Computed values

Within r2SCAN+rVV10 and r2SCAN, La$_3$Au$_3$Bi$_4$ in I$\bar{4}$3d is found to have an elastic constant (C11) of 122 GPa, an elastic constant (C12) of 51.0 GPa and an elastic constant (C44) of 41.0 GPa.
KSrAsO$_4$·8H$_2$O in I4$_1$md was studied in r²SCAN, where its elastic constant (C11) equals 75.1 GPa, its elastic constant (C12) equals 32.2 GPa, its elastic constant (C13) equals 28.4 GPa, its elastic constant (C33) equals 51.4 GPa, its elastic constant (C44) equals 11.2 GPa and its elastic constant (C66) equals 17.4 GPa.